Computed values

According to r2SCAN, a neutral aluminum monovacancy (V_Al) in AlAs3In2 (I-4m2, no. 119) (30 atoms per supercell, pure elements as reference) has an energy of formation of 4.40 eV.
According to PET-OMat-S (machine-learned potential), a neutral Tl vacancy in TlBiSe2 (R-3m) (28-atom cell, from the pure elements) has an energy of formation of 0.95 eV.
According to SevenNet-l3i5 (machine-learned potential), a neutral sulfur antisite on the nickel site (S_Ni) in NiS (P-3m1, no. 164) (Ni-rich environment, 36 atoms per supercell) has an energy of formation of 2.99 eV.
According to PET-OMat-S (machine-learned potential), a neutral cobalt antisite on the aluminum site (Co_Al) (site 1 of 3) in Al3Co2FeNi2 (I4mm, no. 107) (32 atoms per supercell, pure elements as reference) has an energy of formation of 1.48 eV.
At the PBE level, a neutral Ti vacancy (site 1 of 3) in HfTi2N3 (P2/m) (24-atom cell, from the pure elements) shows an energy of formation of 2.41 eV.
At the PET-OMat-S+D3(BJ) (machine-learned potential) level, the neutral hydrogen interstitial (H_i) in defect chalcopyrite HgIn2Te4 (I-4, no. 82) (35 atoms per supercell, pure elements as reference) shows an energy of formation of 0.66 eV.
According to PET-MAD-S 1.6 (machine-learned potential), a neutral Si vacancy (site 3 of 7) in VW4Ge3Si7 (Cm) (30-atom cell, from the pure elements) has an energy of formation of 1.84 eV.
At the rev-vdW-DF2 level, a neutral Cu interstitial in Mo4STe7 (P3m1) (36-atom cell, from the pure elements) shows an energy of formation of 0.76 eV.
At the PBEsol level, a neutral chlorine monovacancy (V_Cl) (3-fold site) in cotunnite (Cl2Pb) (Pnma, no. 62) (Cl-rich environment, 24 atoms per supercell) shows an energy of formation of 3.19 eV.
According to RPBE, a neutral gallium monovacancy (V_Ga) in cubic AsGa (As-rich environment, 32 atoms per supercell) (remark: doubtful: it includes the strain energy of another functional's geometry) has an energy of formation of 2.07 eV.
According to PET-MAD-S 1.6 (machine-learned potential), a neutral Hf-on-Ti antisite in Ti2HfCN2 (I4/mmm) (30-atom cell, from the pure elements) has an energy of formation of -0.13 eV.
At the r2SCAN level, a neutral As vacancy in Zn2SiGeAs4 (I-4) (40-atom cell, from the pure elements) (remark: doubtful) shows an energy of formation of 2.61 eV.